Simulation summary

According to PBEsol, orthorhombic Mg2Pt3Zn3 in Amm2, orthorhombic has a B0 of 143 GPa. According to r2SCAN, SrS3 in Pc has a harmonic mean of the directional hole effective masses of 0.950 m_0 and a maximum phonon frequency at Γ (simulation cell) of 477.1 cm⁻¹. According to r2SCANh, BeHg3S2Se2 in Fmm2 (-2% biaxial strain in the (001) plane) has a calculated VBM–CBM gap of 1.03 eV. At the MS2 level, Ga3In2As4Sb in Imm2 shows a calculated VBM–CBM gap of 0.00 eV. According to HSE06, cubic MnFe2Si in Fm-3m, cubic (sheared by +1.2% between the [110] and [001] axes) (remark: doubtful: the cells may be in different spin or electronic states, so their differences needn't come from the stated change) has a lowest ω_opt(Γ) (< 0 if imaginary) of -516.0 cm⁻¹. At the PET-OMAD-S (machine-learned potential) level, monoclinic CdZn5SSe5 in Cm, monoclinic shows a lowest ω_opt(Γ) (< 0 if imaginary) of 38.36 cm⁻¹. At the r2SCAN+rVV10 level, monoclinic Sr2PbSnO6 in P2_1/c, monoclinic (external pressure of 12 GPa) shows a calculated minimum direct energy gap of 2.216 eV. At the r2SCAN level, cubic WMnFeAl in F-43m, cubic (biaxially strained by +2% in the (001) plane, cell otherwise fixed) (remark: without LO-TO splitting) shows a maximum zone-center phonon frequency (no LO-TO splitting) of 349 cm⁻¹. According to r2SCAN, trigonal RaCd2P2 in P-3m1, trigonal (remark: without LO-TO splitting) has a maximum zone-center phonon frequency (no LO-TO splitting) of 259 cm⁻¹. At the r2SCAN level, cubic Mo3As in Pm-3n, cubic shows a calculated VBM–CBM gap of 0.00 eV. At the SevenNet-l3i5 (machine-learned potential) level, tetragonal FePt2Sb in I4/mmm, tetragonal shows a lowest ω_opt(Γ) (< 0 if imaginary) of 67.48 cm⁻¹. According to HSE06, orthorhombic InGa3PSb3 in Pmm2, orthorhombic has a calculated VBM–CBM gap of 0.52 eV. At the r2SCAN level, SrTi2Ir3 in P4/mmm (on the lattice of LaTi2Ir3) shows an electronic density of states near the Fermi level (within about 0.2 eV) of 0.557 states/eV per atom. According to r2SCAN, rhombohedral scandium aluminate in R3c, rhombohedral (remark: doubtful) has an electron band mass of 2.77 m_0. According to LDA, monoclinic TaNb3PN3 in Cm, monoclinic has a heat of formation of -1.41 eV per atom. At the PBEsol level, Cd2Zn3SSe4 in R3m (-4.5% biaxial strain in the (11-20) plane, other dimensions held) shows a strain energy Es of 46.81 meV atom⁻¹ and an average in-plane stress (tensile positive) of -7.574 GPa. According to LDA, trigonal CsKSbH in P3m1, trigonal has a heat of formation of -0.45 eV per atom. At the PBEsol level, CsRbZnTe in I-4m2 (remark: doubtful: two programs disagree under PBEsol) shows a V/N of 39.8 Å^3/atom. At the r2SCAN level, CsLi2BiBr6 in R-3 (remark: without LO-TO splitting) shows a maximum zone-center phonon frequency (no LO-TO splitting) of 246 cm⁻¹. According to rev-vdW-DF2, rhombohedral InGa5TlSb7 in R3m, rhombohedral (remark: doubtful: it includes the strain energy of another functional's geometry) has a heat of formation of -0.04 eV per atom. At the HSE06 level, tetragonal SrPbSe2 in P4/mmm, tetragonal shows a calculated VBM–CBM gap of 1.34 eV. According to HSE06, Y3LuCo4 in Cm has an electronic density of states near the Fermi level (within about 0.2 eV) of 0.414 states/eV per atom. According to r2SCAN, tetragonal LaCuGe2Si in I4mm, tetragonal has a calculated VBM–CBM gap of 0.00 eV. According to r2SCAN, tetragonal LiTaN2 in I-42d, tetragonal has an electron band mass of 0.51 m_0. According to r2SCAN, hexagonal Ag2LaZn3 in P6/mmm, hexagonal has a 300 K lattice-scattering resistivity in the basal plane of 26.83 micro-ohm cm, a ρc (phonon-limited, 300 K) of 21.84 micro-ohm cm, an electron-phonon coupling parameter of 0.592 and an average distance an electron travels between collisions at 300 K of 5.960 nm. According to r2SCAN, trigonal PbSi4C5 in P3m1, trigonal has a V/N of 11.7 Å^3/atom. According to rVV10, rhombohedral BiGaSeTe2 in R-3m, rhombohedral has an electronic density of states near the Fermi level (within about 0.2 eV) of 0.154 states/eV per atom. According to r2SCAN, orthorhombic Hf2W2N3 in Imm2, orthorhombic has a V/N of 12.0 Å^3/atom. At the GAM level, Cd4SeTe3 in Cmmm shows a V/N of 30.2 Å^3/atom. According to r2SCAN, tetragonal Zn2SnSiAs4 in I-42m, tetragonal has a calculated VBM–CBM gap of 0.38 eV. According to LDA, MgPb2SnTe2S2 in P2/m (remark: doubtful: the cell and its end members may not have kept one structure) has a mixing energy relative to MgPb2SnTe4 and MgPb2SnS4 in the P2/m structure of 94.97 meV atom⁻¹. At the PBEsol level, AgCuCdSiSe4 in I-4 (+3.6% uniaxial strain along [110]) shows a strain energy Es of 5.351 meV atom⁻¹ and a σ_uniaxial (tensile > 0) of 2.065 GPa.